First-principles data

Crystal	System	Functional	Remark	Result
reaction SiH3N(CH3)2* → N(CH3)2* + SiH3* on Si-terminated IrSi(011) (axes b < a < c) precovered with 7.6 Si per nm²	surface cell area 1.57 nm²	rev-vdW-DF2	this method missed its lab check on clean surfaces' barriers; the clean surface's value is doubtful	difference in gas-referenced transition-state energy between the covered and clean surfaces (covered − clean) 0.68 eV
the reaction Si2Cl6* → SiCl2SiCl3* + Cl* on Ni/Si-terminated NiSi(111) precovered with 1.9 acac per nm²	1.54 nm² cell, acac: acetylacetonate	harmonic transition-state theory on optB88-vdW//rev-vdW-DF2	the same calculation in rev-vdW-DF2 missed its lab check on clean surfaces' barriers; may be too fast, as any rise to the separated fragments isn't counted	log10 of the forward rate coefficient in s⁻¹ at 200 °C 2.8; log10 of the forward rate coefficient in s⁻¹ at 300 °C 4.4; log10 of the forward rate coefficient in s⁻¹ at 400 °C 5.5; base-10 logarithm of the reaction probability per incident gas molecule at 300 °C, if not blocked by the layer -5.4
ferroelectric orthorhombic hafnia	N atom occupying an O lattice site, charge +1, at a 3-fold site of O, C1 symmetry, local vibrational mode: the only one	HSE06 at r2SCAN's lattice	its lab check passed, but had no case like this; may lie within the host's longitudinal optical band	wave number within the harmonic approximation 854 cm-1
monoclinic zirconium dioxide	C atom occupying an O lattice site adjacent to a Sr atom occupying a Zr lattice site, charge +1, spin 1/2, on the O site with 3 Zr at a mean 2.09 Å, about C1 symmetry, nucleus: O with 1 C at 1.35 Å, 2 Zr at 2.12 to 2.66 Å and 1 Sr at 2.34 Å, 1.35 Å from the atom with the most spin	DD-PBE0 on HSE06 geometries	this charge is never the stable one	¹⁷O A_iso -12.3 MHz; A_dip(¹⁷O) (A∥ = A_iso + 2A_dip) -18.2 MHz; ¹⁷O quadrupole coupling constant -7.49 MHz; Voronoi atomic spin population ρ 0.108 electrons